When Y2MgB6 (R-3m, rhombohedral) is calculated with revPBE (remark: doubtful: it includes the strain energy of another functional's geometry), the energy of mixing from YB2 and MgB2 in the P6/mmm structure is 29.04 meV/atom.